Q: What does HSE06 give for the (101) surface of BaBiO2Cl (space group Cmcm) (ending in O over BaBiCl, from the bulk band edges)?
A: The VBM depth below vacuum is 5.56 eV.

Task: estimate the r²SCAN+U result for a tetragonal spinel MnV2O4(1 1 0) slab (space group I41/a) (a half-occupied layer of Mn termination above 2 O, from the bulk band edges).
Answer: VBM depth below vacuum 4.16 eV

Q: What does HSE06 give for the (1 1 0) surface plane of CaGaO(BO3) (space group Ccc2) (Ca termination above O and B, from the bulk band edges)?
A: The VBM depth below vacuum is 6.76 eV.

Task: estimate the r²SCAN+rVV10 result for the (001) surface of Tl2CO3 (space group C2/m) (ending in O over Tl, from the bulk band edges).
Answer: VBM depth below vacuum 5.88 eV

Q: What does r2SCAN give for the (100) surface of ZrGeO4 (space group I41/amd) (ending in O over ZrGeO2, from the bulk band edges)?
A: The VBM depth below vacuum is 8.13 eV.

Task: estimate the r²SCAN+rVV10 result for the (21-30) surface of wurtzite MgTe (space group P63mc) (ending in MgTe over MgTe, from the bulk band edges).
Answer: VBM depth below vacuum 6.15 eV

Task: estimate the r²SCAN+U result for a trititanium pentoxide(1 0 0) slab (space group P2/c) (a half-occupied layer of O termination above O and Ti, from the bulk band edges).
Answer: VBM depth below vacuum 4.48 eV

Task: estimate the HSE06 result for the (010) surface of SmTiO3Cl (space group C2/m) (ending in SmTiO3Cl over SmTiO3Cl, from the bulk band edges) (remark: 4f levels left out).
Answer: VBM depth below vacuum 7.63 eV

Q: What does HSE06 give for an Ag2SbBS4(1 1 0) slab (space group Pmn21) (BS termination above S, from the bulk band edges)?
A: The VBM depth below vacuum is 6.06 eV.

Q: What does HSE06 give for an AlSiP3(1 0 0) slab (space group Pnma) (3 P termination above Al2Si2, from the bulk band edges)?
A: The VBM depth below vacuum is 5.78 eV.

Task: estimate the HSE06 result for a MgGa2SiAs4(1 0 2) slab (space group I-42m) (MgGa2SiAs4 termination above MgGa2SiAs4, from the bulk band edges).
Answer: VBM depth below vacuum 5.48 eV

Q: What does r2SCAN give for a copper(I) tetracyanoborate(2 1 1) slab (space group P-43m) (N termination above C (out of 3 C) and N, from the bulk band edges)?
A: The VBM depth below vacuum is 7.56 eV.